Calculated properties

At the HSE06 hybrid DFT level, interstitial O next to interstitial O in beta-Ga2O3 (C2/m) (in its lowest form at each charge) (remark: not checked against measurements) shows a relaxation volume (charge +2, Fermi level at the valence band top) of 15.8 Å³, a relaxation volume (charge +2, Fermi level at the conduction band bottom) of 30.6 Å³, a slope of the formation energy with tensile biaxial strain in the (001) plane (charge +2, Fermi level at the valence band top) of -211 meV/% and a slope of the formation energy with tensile strain under uniaxial stress along [100] (charge +2, Fermi level at the valence band top) of -1 meV/%.
According to r2SCAN-D4//ωB97X-D3(BJ), the gas-phase protolysis Pt(MeCp)(CH3)3 + HCl → Pt(CH3)3Cl + MeCpH (MeCpH: 1-methylcyclopentadiene) (remark: the same calculation in ωB97M-V missed its lab check on activation energies; a lower saddle may exist) has an activation enthalpy at 298 K (from separated reactants, singlet path) of 47.1 kJ/mol.
At the HSE06 hybrid DFT level, Y_Si in Si (remark: not converged with the cell's size; a charge may not be stable; not checked against measurements) shows a transition level above valence band (+1/0) of 0.37 eV, a transition level below conduction band (+1/0) of 0.77 eV, a transition level above valence band (0/-1) of 0.55 eV and a transition level below conduction band (0/-1) of 0.59 eV.
At the harmonic transition-state theory on r2SCAN+rVV10//rev-vdW-DF2 level, the bond scission of adsorbed CH3NCH that gives CH3N* and CH* on the Si-terminated (111) surface of CoSi2 (remark: the same calculation in rev-vdW-DF2 missed its lab check on barriers) shows a log10 of the forward rate constant in s⁻¹ (200 °C) of -3.5, a log10 of the forward rate constant in s⁻¹ (300 °C) of -0.7, a log10 of the forward rate constant in s⁻¹ (400 °C) of 1.3 and a log10 of the backward rate constant in s⁻¹ (300 °C, per site at unit coverages) of 8.0.
According to r2SCAN-D4//ωB97X-D3(BJ), gaseous c-C4F7 (name: heptafluorocyclobutyl radical) (remark: not checked against measurements) has a vertical ionization energy of 10.62 eV, a vertical electron affinity of 2.00 eV and an anion vertical detachment energy of 3.63 eV.
At the DD-RSH-CAM level, B_Hf in CdI2-type HfS2 shows a distance from the B atom to its nearest neighbour, S (charge +1) of 1.83 Å, a displacement of the B atom from the lattice site (charge +1) of 1.34 Å, a distance from the B atom to its nearest neighbour, S (charge -1) of 1.84 Å and a displacement of the B atom from the lattice site (charge -1) of 1.23 Å.
At the r2SCAN+rVV10 level, polar orthorhombic (Pca21) HfO2 with Ce on 6.25% of the cation sites ((111) film at -1% biaxial strain, one quasi-random Hf30Ce2O64 cell) (remark: not checked against measurements) shows a mean static permittivity (at fixed strain) of 21.6, a static permittivity normal to the film (at fixed strain) of 22.4, a mean optical permittivity of 4.88, a static permittivity along the long axis a (at fixed strain) of 19.2, a static permittivity along b (at fixed strain) of 23.1 and a static permittivity along the polar axis c (at fixed strain) of 22.4.
According to DFT (PBEsol), randomly placed Ta vacancies in TaSi2 (P6222) (3.2 defects per 100 lattice sites, i.e. 10% of the Ta sublattice) has a density of states at the Fermi level of 0.27 states/(eV atom).